DFT results

crystal & space group & functional & result \\
\hline
Sc$_4$MgPd$_3$ & No. 123 & DFT-r2SCAN & volume 18.8 Å³ per atom \\
Rh3Pt2Ga3 & Immm & DFT-r2SCAN & reflectance (450 nm) 51 %; reflectance (550 nm) 55 %; reflectance (633 nm) 59 %; reflectance (650 nm) 60 % \\
Sr$_2$MnMoO$_6$ & No. 1 & r2SCAN+U & nearest neighbours (Mo–O) 1.85 Å; nearest neighbours (Mn–O) 1.91 Å; nearest neighbours (Sr–O) 2.52 Å \\
KV(SO$_4$)$_2$ & No. 12 & r2SCAN+U shifted to the HSE06 gap & refractive index at 589 nm (nearly perpendicular to the bc plane) 1.62; refractive index at 589 nm (at 8° from c) 1.67; refractive index at 589 nm (along b) 1.68 \\
LuMn$_2$O$_5$ & No. 55 & r2SCAN+U & mean Bader charge (Lu) 2.26 e; mean Bader charge (Mn) 1.91 e; mean Bader charge (O) -1.22 e \\
PrB3O6 & C2/c & DFT-r2SCAN & bulk over shear modulus 2.25; longitudinal sound speed 7.02 km/s; transverse sound speed 3.71 km/s; mean sound speed 4.15 km/s; Debye temperature 567 K; minimum lattice thermal conductivity 1.7 W/(m K) \\
Cs2ThBr6 & P-3m1 & r2SCAN+rVV10 shifted to the HSE06 gap & refractive index at 589 nm (across c) 1.86; refractive index at 589 nm (along c) 1.84 \\
Pb2SICl & P3m1 & r2SCAN+rVV10 & electron density of states mass 0.39 m_e; effective density of conduction states at 300 K 6.2e+18 per cm³; distance to the next conduction band 0.40 eV; hole mass 1.2 m_e; hole density of states mass 1.8 m_e; effective density of valence states at 300 K 6e+19 per cm³ \\
V$_4$Cr$_3$ & No. 8 & DFT-r2SCAN & mean Bader basin volume (V) 12.0 Å³; mean Bader basin volume (Cr) 13.6 Å³ \\
Ca3Zn2Sn4 & C2/m & DFT-r2SCAN & formation energy -0.54 eV per atom \\
Mo2O5 & I-4 & r2SCAN+U & magnetisation 0.049 T \\
ZnAlAsSe & No. 160 & DFT-r2SCAN & shear modulus 37.5 GPa; Young's modulus 95.5 GPa; Poisson ratio 0.27; density 4.49 g/cm³; hydrostatic bulk modulus 69.8 GPa; universal anisotropy index 0.63 \\